4H-SiC (P63mc), Cl on C's site next to interstitial H, 4H polytype, charge +1, spin 1/2, on the quasi-cubic site of C, about C1 symmetry, nucleus: Cl with 4 Si at 2.21 to 2.51 Å, part of the defect, 2.51 Å from the atom with the most spin | DD-PBE0 on HSE06 geometries (remark: the isotropic part lacks core polarization) | isotropic hyperfine parameter A_iso of chlorine-35 77.7 MHz | ³⁵Cl dipolar hyperfine constant T (A∥ = a_iso + 2T) 2.00 MHz